Relaxed structures from a DFT study of Ti on Ge's site at the Lomer edge dislocation in Ge (Fd-3m)

They can include metastable forms and reference structures, such as a clean host or a free molecule. Learned potentials proposed many of the starting structures, and made any amorphous part.

The defect in the dipole's cell (Ge559Ti), relaxed in r2SCAN:
560
Lattice="19.962 -20.1924 -2.0262 19.9653 20.1924 1.9898 0 0 16.0607" pbc="T T T"
Ge 12.598 -12.195 -0.08
Ge 33.371 -0.48 -0.073
Ge 20.051 -18.032 -0.018
Ge 22.157 -16.589 -0.021
Ge 18.173 -16.546 -0.016
Ge 20.488 -12.268 -0.019
Ge 24.502 -12.266 -0.024
Ge 16.591 -12.198 -0.006
Ge 14.606 -10.836 -0.047
Ge 18.562 -10.783 -0.012
Ge 22.498 -10.817 -0.023
Ge 26.57 -10.841 -0.026
Ge 8.65 -6.784 -0.012
Ge 12.64 -6.784 -0.017
Ge 16.509 -6.625 -0.02
Ge 20.394 -6.487 -0.02
Ge 24.429 -6.439 -0.026
Ge 28.558 -6.295 -0.027
Ge 32.662 -6.295 -0.03
Ge 10.644 -5.482 -0.012
Ge 6.788 -5.272 -0.01
Ge 14.503 -5.274 -0.015
Ge 18.346 -5.068 -0.02
Ge 22.334 -5.026 -0.023
Ge 26.403 -4.939 -0.027
Ge 34.814 -4.935 -0.033
Ge 30.612 -4.764 -0.027
Ge 9.402 -1.316 -0.009
Ge 11.894 -1.317 -0.01
Ge 5.642 -0.825 -0.004
Ge 15.655 -0.823 -0.016
Ge 1.612 -0.746 -0.001
Ge 19.687 -0.744 -0.019
Ge 23.733 -0.671 -0.027
Ge 37.498 -0.684 -0.035
Ge 27.853 -0.533 0.022
Ge 19.69 -19.442 1.989
Ge 22.338 -15.154 1.987
Ge 18.358 -15.128 1.992
Ge 20.397 -13.696 1.988
Ge 24.428 -13.734 1.983
Ge 16.522 -13.576 1.996
Ge 14.633 -9.47 1.964
Ge 10.65 -9.441 1.992
Ge 18.56 -9.393 1.993
Ge 22.499 -9.363 1.983
Ge 26.57 -9.336 1.981
Ge 30.609 -9.326 1.978
Ge 8.636 -8.118 1.994
Ge 12.655 -8.112 1.992
Ge 16.562 -8.011 1.979
Ge 20.487 -7.913 1.989
Ge 24.5 -7.911 1.981
Ge 28.583 -7.817 1.979
Ge 10.646 -4.184 1.998
Ge 6.875 -3.913 2
Ge 14.421 -3.912 1.994
Ge 18.165 -3.652 1.991
Ge 22.159 -3.588 1.981
Ge 26.273 -3.484 1.986
Ge 34.938 -3.452 1.961
Ge 30.618 -3.236 1.988
Ge 8.876 -2.606 1.998
Ge 12.418 -2.608 1.998
Ge 5.199 -2.225 2.003
Ge 16.096 -2.223 1.991
Ge 20.042 -2.158 1.989
Ge 24.076 -2.095 1.982
Ge 37.153 -2.1 1.971
Ge 28.267 -1.984 2.008
Ge 32.959 -1.913 1.957
Ge 8.278 1.971 2.002
Ge 13.016 1.97 1.994
Ge 4.111 2.113 2.005
Ge 17.183 2.114 1.991
Ge 21.203 2.159 1.988
Ge 25.132 2.226 1.994
Ge 36.061 2.232 1.979
Ge 32.355 2.669 2
Ge 10.646 3.242 1.998
Ge 6.308 3.498 2.001
Ge 14.985 3.497 1.995
Ge 19.097 3.604 1.991
Ge 23.067 3.66 1.988
Ge 26.814 3.905 1.981
Ge 34.39 3.922 1.979
Ge 30.578 4.241 1.961
Ge 8.622 7.834 1.999
Ge 12.672 7.834 1.996
Ge 16.754 7.927 1.993
Ge 20.76 7.936 1.994
Ge 24.671 7.977 1.98
Ge 28.629 8.065 1.955
Ge 10.647 9.343 1.997
Ge 14.685 9.352 1.995
Ge 18.75 9.385 1.995
Ge 22.699 9.401 1.985
Ge 26.615 9.392 1.966
Ge 30.616 9.412 1.975
Ge 24.743 13.575 1.979
Ge 20.863 13.705 1.989
Ge 16.827 13.758 1.993
Ge 22.907 15.13 1.984
Ge 18.923 15.167 1.99
Ge 28.839 2.636 2.052
Ge 20.052 -18.033 3.996
Ge 22.157 -16.589 3.994
Ge 18.174 -16.547 3.997
Ge 20.491 -12.267 3.996
Ge 24.502 -12.266 3.991
Ge 16.589 -12.205 4.001
Ge 12.655 -12.089 4.003
Ge 10.641 -10.768 4.005
Ge 14.656 -10.769 4.002
Ge 18.562 -10.788 3.999
Ge 22.5 -10.816 3.992
Ge 26.57 -10.841 3.989
Ge 8.651 -6.792 4.007
Ge 12.645 -6.784 4.003
Ge 16.496 -6.646 4.001
Ge 20.394 -6.486 3.993
Ge 24.423 -6.447 3.99
Ge 28.558 -6.299 3.988
Ge 32.665 -6.3 3.987
Ge 10.645 -5.488 4.005
Ge 6.791 -5.277 4.007
Ge 14.505 -5.273 4.002
Ge 18.335 -5.082 3.997
Ge 22.333 -5.024 3.991
Ge 26.396 -4.952 3.99
Ge 34.808 -4.926 3.974
Ge 30.616 -4.773 3.99
Ge 9.401 -1.317 4.005
Ge 11.893 -1.318 4.005
Ge 5.642 -0.826 4.011
Ge 15.651 -0.826 4
Ge 1.612 -0.746 4.013
Ge 19.68 -0.749 3.997
Ge 23.723 -0.69 3.996
Ge 37.498 -0.684 3.98
Ge 27.826 -0.559 3.998
Ge 33.389 -0.533 3.983
Ge 7.87 0.552 4.009
Ge 13.423 0.552 4.002
Ge 3.768 0.694 4.012
Ge 17.524 0.694 3.998
Ge 21.563 0.748 3.995
Ge 25.597 0.827 3.996
Ge 35.621 0.831 3.981
Ge 29.364 1.302 4.007
Ge 31.852 1.328 3.983
Ge 10.647 4.779 4.005
Ge 6.439 4.961 4.009
Ge 14.854 4.961 4.002
Ge 18.917 5.039 3.998
Ge 22.889 5.069 3.998
Ge 26.744 5.269 3.987
Ge 34.474 5.277 3.989
Ge 30.601 5.479 4.002
Ge 8.596 6.313 4.006
Ge 12.697 6.314 4.004
Ge 16.826 6.458 4.001
Ge 20.852 6.505 4
Ge 24.732 6.612 3.992
Ge 28.607 6.78 3.991
Ge 32.598 6.771 3.985
Ge 26.603 10.745 3.974
Ge 18.751 10.838 4.001
Ge 22.698 10.796 3.992
Ge 14.686 10.858 4.002
Ge 24.68 12.2 3.983
Ge 16.75 12.29 4.001
Ge 20.768 12.278 3.996
Ge 12.673 12.376 4.003
Ge 23.092 16.546 3.995
Ge 19.106 16.6 3.998
Ge 21.216 18.036 3.995
Ge 19.691 -19.442 6.003
Ge 22.338 -15.154 6.001
Ge 18.358 -15.128 6.003
Ge 20.397 -13.695 6.002
Ge 24.428 -13.734 5.998
Ge 16.522 -13.576 6.005
Ge 14.634 -9.47 6.04
Ge 10.65 -9.441 6.018
Ge 18.561 -9.392 6.005
Ge 22.497 -9.364 6.001
Ge 26.57 -9.336 5.997
Ge 30.61 -9.326 5.994
Ge 8.636 -8.118 6.02
Ge 12.655 -8.111 6.014
Ge 16.562 -8.011 6.024
Ge 20.488 -7.91 6.003
Ge 24.498 -7.914 5.999
Ge 28.583 -7.818 5.996
Ge 10.646 -4.184 6.012
Ge 6.875 -3.913 6.014
Ge 14.419 -3.913 6.012
Ge 18.161 -3.655 6.003
Ge 22.149 -3.597 6.002
Ge 26.261 -3.493 5.998
Ge 34.948 -3.474 5.992
Ge 30.608 -3.232 5.994
Ge 8.875 -2.606 6.013
Ge 12.417 -2.608 6.012
Ge 5.199 -2.225 6.018
Ge 16.093 -2.224 6.008
Ge 20.037 -2.162 6.003
Ge 24.063 -2.109 6.002
Ge 37.152 -2.102 5.986
Ge 28.232 -1.973 5.998
Ge 32.973 -1.953 5.991
Ge 8.278 1.97 6.016
Ge 13.015 1.97 6.009
Ge 4.111 2.113 6.02
Ge 17.183 2.113 6.006
Ge 21.201 2.156 6.003
Ge 25.152 2.225 6.001
Ge 36.063 2.228 5.988
Ge 28.824 2.598 5.996
Ge 32.382 2.611 5.993
Ge 10.646 3.242 6.013
Ge 6.308 3.498 6.016
Ge 14.984 3.498 6.01
Ge 19.096 3.604 6.006
Ge 23.074 3.646 6.003
Ge 26.827 3.912 5.997
Ge 34.386 3.914 5.992
Ge 30.597 4.166 5.995
Ge 8.622 7.834 6.014
Ge 12.672 7.834 6.011
Ge 16.753 7.927 6.008
Ge 20.758 7.934 6.005
Ge 24.665 7.982 5.999
Ge 28.589 8.108 5.997
Ge 10.646 9.344 6.013
Ge 14.685 9.352 6.009
Ge 18.748 9.385 6.008
Ge 22.693 9.404 6.001
Ge 26.588 9.429 5.998
Ge 24.749 13.566 5.998
Ge 20.864 13.704 6.004
Ge 16.822 13.765 6.003
Ge 22.912 15.124 6.001
Ge 18.924 15.167 6.005
Ge 20.052 -18.032 8.01
Ge 22.157 -16.589 8.008
Ge 18.174 -16.545 8.009
Ge 20.488 -12.268 8.011
Ge 24.502 -12.266 8.006
Ge 16.591 -12.198 8.007
Ge 18.563 -10.783 8.01
Ge 22.498 -10.817 8.009
Ge 26.57 -10.841 8.005
Ge 8.65 -6.784 8.026
Ge 12.64 -6.783 8.024
Ge 16.509 -6.625 8.023
Ge 20.394 -6.487 8.014
Ge 24.424 -6.447 8.008
Ge 28.559 -6.299 8.004
Ge 32.665 -6.301 7.998
Ge 10.644 -5.483 8.022
Ge 6.788 -5.273 8.024
Ge 14.502 -5.274 8.021
Ge 18.345 -5.067 8.017
Ge 22.333 -5.025 8.014
Ge 26.396 -4.952 8.006
Ge 34.809 -4.927 8.007
Ge 30.617 -4.773 7.998
Ge 9.401 -1.316 8.02
Ge 11.893 -1.317 8.019
Ge 5.642 -0.825 8.025
Ge 15.652 -0.824 8.015
Ge 19.68 -0.751 8.012
Ge 1.612 -0.747 8.027
Ge 23.723 -0.69 8.008
Ge 37.498 -0.684 7.994
Ge 27.827 -0.56 7.999
Ge 33.39 -0.533 7.999
Ge 7.87 0.553 8.023
Ge 13.423 0.553 8.016
Ge 3.768 0.694 8.027
Ge 17.525 0.695 8.013
Ge 21.563 0.748 8.011
Ge 25.598 0.827 8.006
Ge 35.621 0.831 7.995
Ge 29.364 1.302 7.984
Ge 31.852 1.329 8.004
Ge 10.647 4.779 8.02
Ge 6.439 4.961 8.024
Ge 14.854 4.961 8.017
Ge 18.917 5.04 8.013
Ge 22.89 5.069 8.008
Ge 26.744 5.269 8.007
Ge 34.474 5.277 7.996
Ge 30.601 5.479 7.99
Ge 8.596 6.314 8.022
Ge 12.697 6.314 8.019
Ge 16.825 6.459 8.016
Ge 20.852 6.504 8.01
Ge 24.732 6.612 8.006
Ge 28.607 6.78 8.002
Ge 32.598 6.771 8
Ge 26.603 10.745 8.022
Ge 18.747 10.844 8.013
Ge 22.697 10.796 8.01
Ge 14.688 10.856 8.017
Ge 24.679 12.2 8.013
Ge 16.745 12.299 8.015
Ge 20.768 12.278 8.011
Ge 12.678 12.371 8.019
Ge 23.092 16.545 8.009
Ge 19.106 16.6 8.013
Ge 21.215 18.036 8.009
Ge 12.598 -12.195 8.087
Ge 14.606 -10.836 8.051
Ge 28.84 2.636 9.941
Ge 19.691 -19.438 10.019
Ge 22.337 -15.154 10.016
Ge 18.353 -15.129 10.018
Ge 20.394 -13.697 10.018
Ge 24.427 -13.734 10.014
Ge 16.532 -13.556 10.012
Ge 10.643 -9.45 10.037
Ge 14.639 -9.461 10.035
Ge 18.558 -9.396 10.022
Ge 22.499 -9.364 10.017
Ge 26.57 -9.336 10.013
Ge 30.609 -9.326 10.01
Ge 8.635 -8.118 10.032
Ge 12.649 -8.118 10.03
Ge 16.566 -8.006 10.028
Ge 20.486 -7.915 10.02
Ge 24.5 -7.912 10.017
Ge 28.583 -7.817 10.012
Ge 10.646 -4.179 10.029
Ge 6.875 -3.909 10.03
Ge 14.421 -3.909 10.027
Ge 18.169 -3.645 10.023
Ge 22.16 -3.587 10.022
Ge 26.274 -3.484 10.01
Ge 34.939 -3.453 10.021
Ge 30.619 -3.237 10
Ge 8.875 -2.602 10.028
Ge 12.418 -2.605 10.028
Ge 5.198 -2.222 10.033
Ge 16.096 -2.221 10.024
Ge 20.045 -2.153 10.024
Ge 24.077 -2.095 10.022
Ge 37.153 -2.1 10.002
Ge 28.268 -1.985 9.987
Ge 32.959 -1.914 10.024
Ge 8.278 1.971 10.031
Ge 13.016 1.97 10.024
Ge 4.111 2.113 10.034
Ge 17.183 2.114 10.021
Ge 21.203 2.159 10.018
Ge 25.134 2.226 10.008
Ge 36.062 2.232 9.997
Ge 32.357 2.668 9.987
Ge 10.646 3.242 10.028
Ge 6.307 3.498 10.031
Ge 14.984 3.498 10.024
Ge 19.097 3.605 10.021
Ge 23.068 3.659 10.018
Ge 26.815 3.905 10.014
Ge 34.391 3.921 10.005
Ge 30.581 4.241 10.03
Ge 8.622 7.834 10.029
Ge 12.673 7.834 10.027
Ge 16.754 7.927 10.024
Ge 20.758 7.938 10.013
Ge 24.67 7.976 10.019
Ge 28.628 8.066 10.037
Ge 10.647 9.343 10.028
Ge 14.686 9.352 10.026
Ge 18.748 9.388 10.018
Ge 22.699 9.402 10.016
Ge 26.615 9.392 10.03
Ge 30.616 9.412 10.014
Ge 24.743 13.575 10.018
Ge 20.863 13.705 10.02
Ge 16.823 13.764 10.03
Ge 22.906 15.13 10.019
Ge 18.923 15.167 10.021
Ge 29.428 1.37 11.944
Ge 20.069 -18.034 12.027
Ge 22.167 -16.587 12.024
Ge 18.196 -16.545 12.028
Ge 20.488 -12.269 12.027
Ge 24.502 -12.267 12.022
Ge 12.617 -12.175 12.034
Ge 16.587 -12.204 12.031
Ge 14.617 -10.822 12.032
Ge 18.56 -10.788 12.03
Ge 22.498 -10.818 12.024
Ge 26.57 -10.841 12.02
Ge 8.65 -6.784 12.037
Ge 12.64 -6.781 12.034
Ge 16.508 -6.626 12.032
Ge 20.394 -6.487 12.026
Ge 24.429 -6.44 12.024
Ge 28.559 -6.295 12.019
Ge 32.662 -6.295 12.016
Ge 10.644 -5.482 12.036
Ge 6.788 -5.272 12.037
Ge 14.503 -5.273 12.033
Ge 18.345 -5.068 12.029
Ge 22.334 -5.026 12.027
Ge 26.403 -4.939 12.023
Ge 34.814 -4.935 12.015
Ge 30.612 -4.764 12.015
Ge 9.402 -1.314 12.035
Ge 11.894 -1.314 12.035
Ge 5.642 -0.824 12.041
Ge 15.655 -0.822 12.031
Ge 1.611 -0.745 12.043
Ge 19.689 -0.74 12.031
Ge 23.734 -0.67 12.031
Ge 37.498 -0.684 12.009
Ge 27.855 -0.536 11.973
Ge 7.87 0.555 12.039
Ge 13.425 0.554 12.032
Ge 3.768 0.695 12.043
Ge 17.53 0.697 12.029
Ge 21.573 0.759 12.031
Ge 35.626 0.84 12.006
Ge 25.612 0.854 12.023
Ge 10.647 4.78 12.035
Ge 6.439 4.961 12.039
Ge 14.855 4.961 12.032
Ge 18.919 5.041 12.028
Ge 22.875 5.084 12.021
Ge 26.756 5.286 12.01
Ge 34.477 5.317 11.99
Ge 8.596 6.314 12.037
Ge 12.697 6.313 12.035
Ge 16.826 6.458 12.032
Ge 20.845 6.515 12.019
Ge 24.73 6.606 12.026
Ge 28.694 6.689 12.021
Ge 26.603 10.744 12.028
Ge 18.752 10.836 12.03
Ge 22.696 10.795 12.024
Ge 14.685 10.858 12.033
Ge 24.678 12.199 12.024
Ge 16.75 12.288 12.032
Ge 20.768 12.277 12.026
Ge 12.673 12.376 12.034
Ge 23.09 16.55 12.026
Ge 19.105 16.6 12.029
Ge 21.214 18.039 12.025
Ge 33.373 -0.482 12.054
Ge 31.889 1.468 12.067
Ge 32.442 6.596 12.077
Ge 30.513 5.097 12.294
Ge 19.692 -19.44 14.035
Ge 22.337 -15.153 14.033
Ge 18.353 -15.129 14.038
Ge 20.394 -13.697 14.034
Ge 24.427 -13.734 14.03
Ge 16.532 -13.556 14.05
Ge 10.643 -9.45 14.034
Ge 14.639 -9.462 14.03
Ge 18.559 -9.396 14.037
Ge 22.499 -9.363 14.031
Ge 26.571 -9.335 14.027
Ge 30.609 -9.325 14.025
Ge 8.636 -8.118 14.043
Ge 12.649 -8.118 14.037
Ge 16.567 -8.006 14.036
Ge 20.487 -7.915 14.034
Ge 24.501 -7.911 14.029
Ge 28.584 -7.816 14.026
Ge 10.646 -4.179 14.042
Ge 6.875 -3.909 14.044
Ge 14.421 -3.91 14.04
Ge 18.169 -3.646 14.035
Ge 22.158 -3.59 14.032
Ge 26.278 -3.466 14.028
Ge 34.95 -3.467 14.022
Ge 30.604 -3.226 14.025
Ge 8.875 -2.602 14.043
Ge 12.418 -2.605 14.042
Ge 5.198 -2.222 14.048
Ge 16.096 -2.222 14.038
Ge 20.045 -2.155 14.035
Ge 24.071 -2.097 14.032
Ge 37.153 -2.098 14.017
Ge 28.254 -1.928 14.029
Ge 32.963 -1.946 14.021
Ge 27.973 1.605 14.026
Ge 8.283 1.97 14.047
Ge 13.022 1.97 14.04
Ge 17.201 2.118 14.036
Ge 21.251 2.179 14.035
Ge 36.106 2.203 14.019
Ge 25.275 2.344 14.031
Ge 32.458 2.961 14.023
Ti 30.076 3.105 14.026
Ge 10.65 3.243 14.043
Ge 6.312 3.498 14.047
Ge 14.994 3.498 14.04
Ge 19.122 3.607 14.036
Ge 23.113 3.701 14.034
Ge 27.157 3.99 14.028
Ge 34.562 4.006 14.023
Ge 8.622 7.834 14.045
Ge 12.672 7.834 14.042
Ge 16.753 7.927 14.039
Ge 20.759 7.932 14.034
Ge 24.667 7.979 14.03
Ge 28.608 8.036 14.027
Ge 10.646 9.343 14.044
Ge 14.684 9.352 14.041
Ge 18.75 9.382 14.037
Ge 22.695 9.401 14.031
Ge 26.614 9.39 14.028
Ge 30.6 9.39 14.025
Ge 24.744 13.575 14.029
Ge 20.863 13.704 14.035
Ge 16.827 13.758 14.04
Ge 22.907 15.13 14.032
Ge 18.923 15.167 14.036
Ge 4.117 2.113 14.05
Ge 30.514 5.098 15.759
Ge 13.425 0.553 16.048
Ge 17.53 0.697 16.044
Ge 21.571 0.757 16.037
Ge 35.625 0.84 16.031
Ge 25.61 0.856 16.039
Ge 31.889 1.47 15.98
Ge 14.855 4.961 16.047
Ge 18.919 5.04 16.044
Ge 22.877 5.084 16.045
Ge 26.755 5.285 16.045
Ge 12.697 6.313 16.049
Ge 16.826 6.458 16.046
Ge 20.846 6.513 16.049
Ge 24.73 6.607 16.033
Ge 32.442 6.597 15.969
Ge 28.693 6.688 16.031
Ge 26.603 10.744 16.029
Ge 18.753 10.835 16.046
Ge 22.697 10.795 16.038
Ge 14.686 10.858 16.048
Ge 24.679 12.199 16.034
Ge 16.751 12.288 16.047
Ge 20.768 12.277 16.042
Ge 12.673 12.376 16.049
Ge 23.09 16.55 16.039
Ge 19.106 16.601 16.044
Ge 21.214 18.039 16.04
Ge 7.871 0.553 16.055
Ge 3.769 0.694 16.058
Ge 29.427 1.372 16.108
Ge 10.647 4.779 16.052
Ge 6.439 4.961 16.055
Ge 34.477 5.318 16.055
Ge 8.596 6.313 16.052
